According to r2SCAN+rVV10, amorphous Hf90Al10 oxide (remark: a learned potential made the glass) has a density of 8.974 g/cm³, a Young's modulus of 148.580 GPa, a mean coordination of the cations of 6.261, a mean bond length of 2.085 Å and a formation energy of -3.683 eV/atom. According to r2SCAN+rVV10, a-Hf-Ba-La-O (cation ratio Hf:Ba:La = 55:39:6) (remark: a learned potential made the glass) has a density of 7.30 g/cm³. At the r2SCAN+rVV10 level, amorphous arsenic-antimony-tellurium (37 at.% As, 22 at.% Sb and 41 at.% Te) (remark: a learned potential made the glass) shows a density of 5.558 g/cm³, a Young's modulus of 21.945 GPa, a mean coordination of 2.697, a mean bond length of 2.714 Å and a formation energy of 0.067 eV/atom. At the r2SCAN+rVV10 level, a-In-Al-Sn-O (cation ratio In:Al:Sn = 40:39:21) (remark: a learned potential made the glass) shows a density of 5.572 g/cm³, a Young's modulus of 124.832 GPa, a mean coordination of the cations of 5.268, a mean bond length of 2.021 Å and a formation energy of -2.319 eV/atom. According to r2SCAN+rVV10, a-Si-K-P-O (cation ratio Si:K:P = 57:30:13) (remark: a learned potential made the glass) has a density of 2.35 g/cm³. According to r2SCAN+rVV10, a-Si34.5Al5.6O24.5N35.3 (remark: a learned potential made the glass) has a density of 2.877 g/cm³, a Young's modulus of 184.939 GPa, a mean coordination of the cations of 4.024, a mean bond length of 1.726 Å and a formation energy of -1.780 eV/atom. According to r2SCAN+rVV10, a-Si20.6Al9.1Y8.4O50.7N11.1 (remark: a learned potential made the glass) has a density of 3.28 g/cm³. At the r2SCAN+rVV10 level, a-Zr-Si-Al-Hf-O (cation ratio Zr:Si:Al:Hf = 41:26:23:10) (remark: a learned potential made the glass) shows a density of 4.557 g/cm³, a Young's modulus of 110.874 GPa, a mean coordination of the cations of 5.298, a mean bond length of 1.967 Å and a formation energy of -3.352 eV/atom. At the r2SCAN+rVV10 level, amorphous germanium-arsenic-tellurium (48 at.% Ge, 13 at.% As and 39 at.% Te) (remark: a learned potential made the glass) shows a density of 5.42 g/cm³. At the r2SCAN+rVV10 level, a-Al-Mg-Hf-Y-O (cation ratio Al:Mg:Hf:Y = 42:24:22:12) (remark: a learned potential made the glass) shows a density of 5.21 g/cm³. According to r2SCAN+rVV10, amorphous Zr76Al18Si6 oxide (remark: a learned potential made the glass) has a density of 5.019 g/cm³, a Young's modulus of 137.789 GPa, a mean coordination of the cations of 5.985, a mean bond length of 2.067 Å and a formation energy of -3.542 eV/atom. According to r2SCAN+rVV10, a-Hf-Al-O (cation ratio Hf:Al = 57:43) (remark: a learned potential made the glass) has a density of 7.38 g/cm³. According to r2SCAN+rVV10, amorphous Sb43Ge14Se26Te17 (remark: a learned potential made the glass) has a density of 5.604 g/cm³, a Young's modulus of 26.800 GPa, a mean coordination of 2.807, a mean bond length of 2.731 Å and a formation energy of -0.029 eV/atom. At the a learned potential level, a-Si25.3Sc10.7Sr3.6O41.1N19.4 shows a density of 3.117 g/cm³, a number density of 77.217 atoms/nm³ and a mean coordination of the cations of 4.728. At the a learned potential level, amorphous arsenic-antimony-tellurium-selenium (16 at.% As, 10 at.% Sb, 48.8 at.% Te and 25.2 at.% Se) shows a density of 5.332 g/cm³, a number density of 30.189 atoms/nm³ and a mean coordination of 2.484. At the DFT (r2SCAN) level, nickel-zirconium-phosphorus metallic glass (82 at.% Ni, 7 at.% Zr and 11 at.% P) (remark: a learned potential made the glass) shows a density of 8.424 g/cm³, a mean coordination of 11.953, a mean bond length of 2.514 Å and a formation energy of -0.212 eV/atom.